{"compound": "MnFeCo3Ni3", "space_group": "#65", "method": "DFT-PBEsol", "enthalpy of formation [eV/atom]": -0.01}
{"compound": "Tl2Rb2TeSe", "space_group": "C2/c", "system": "on the lattice of Cs2Rb2TeSe", "method": "DFT-r2SCAN", "conduction-band effective mass [m0]": 0.50}
{"compound": "trilithium vanadate", "space_group": "#12", "system": "in the Li3NbO4 lattice", "method": "DFT-PBEsol", "Voigt–Reuss–Hill shear modulus [GPa]": 35.37, "modulus of elasticity (Hill average) [GPa]": 87.02, "polycrystalline Poisson's ratio ν (Hill average)": 0.230, "longitudinal wave speed cL in a polycrystal [km s⁻¹]": 5.740, "isotropic aggregate VS [km s⁻¹]": 3.399}
{"compound": "AgCa2AlTe4", "space_group": "#121", "method": "DFT-PBEsol", "lowest q = 0 optical phonon frequency ν_opt (minus sign if imaginary) [1/cm]": 26.21}
{"compound": "ordered Ga0.375Al0.625N", "space_group": "#6", "system": "Pm chemical order, 58% hetero-pairs", "method": "DFT-PBEsol", "cell volume per atom [Å³ per atom]": 10.8}
{"compound": "LaIrAs", "space_group": "#109", "system": "-4.5% strain applied along the [100] axis", "method": "MACE-MPA-0 (machine-learned potential)", "cell volume per atom [Å³ per atom]": 22.0}
{"compound": "CaMg5Se6", "space_group": "#12", "system": "(100) in-plane biaxial strain of +1.6%, no out-of-plane cell relaxation", "method": "HSEsol", "computed minimum direct band gap [eV]": 3.040}
{"compound": "Br3F", "space_group": "Cmc21", "system": "at 4 GPa", "method": "rev-vdW-DF2", "hole effective mass (harmonic mean over directions) [m0]": 1.397}
{"compound": "Fe2PtPd3Ir2", "space_group": "Pmmm", "method": "DFT-r2SCAN", "ρ_calc [g/cm³]": 14.70, "mean nearest-neighbour distance [angstrom]": 2.706, "length of lattice vector a [angstrom]": 3.868, "length of lattice vector b [angstrom]": 3.892, "c-axis length [angstrom]": 7.581, "avg. NN distance at the Ir site (12 neighbors) [angstrom]": 2.723}
{"compound": "NaPb2GaO4", "space_group": "#121", "method": "optB88-vdW", "cell volume per atom [Å³ per atom]": 17.8}
{"compound": "Fe4Rh5Zn", "space_group": "P4/mmm", "method": "DFT-PBEsol", "magnetization M [μB/atom]": 1.72}
{"compound": "Pd2AsTe3", "space_group": "#164", "method": "TM", "enthalpy of formation [eV/atom]": -0.26}